Formula  Space group  Case  Theory  Result
orthorhombic NiMoB2  #62  spin-orbit: if heavy  anisotropic Eliashberg theory in r2SCAN  superconducting temperature by anisotropic Eliashberg theory in r2SCAN, with any correction for spin-orbit coupling 0.0 K
monoclinic Al2Si2O7  #15  -  r2SCAN+rVV10  lattice thermal conductivity in its best direction at 300 K by the Boltzmann equation in r2SCAN 23.03 W/(m K); rise in the lattice thermal conductivity in r2SCAN with dispersion forces at 300 K with one isotope of each element 0.27 %
cubic In2Rh6Si  #225  -  r2SCAN  density 10.34 g/cm³; energy above competing phases 170 meV/atom; cohesive energy 4.99 eV/atom; states at Fermi level 0.90 per eV per atom
monoclinic Rb2N2Cl  #12  -  vdW-DF3-opt2  density 2.94 g/cm³; energy above competing phases 26 meV/atom; states at Fermi level 0.56 per eV per atom
monoclinic Ga4SrSe7  #7  -  HSE06  calculated least direct gap 2.62 eV
PtGaO4  I41md  -  r2SCAN  formation energy -1.1 eV per atom
cubic Ca4SeS3  #221  -  r2SCAN  lattice thermal conductivity in its best direction at 300 K by the Boltzmann equation in r2SCAN 14.45 W/(m K)
BaW2O6  Cmcm  -  HSE06  largest atomic moment 0.20 μB; magnetisation 0.08 T